{"formula": "Ni9S10", "sg": "P-1", "xc": "DFT (r2SCAN)", "magnetisation [T]": 0.022, "spin polarisation at Fermi level [%]": 39}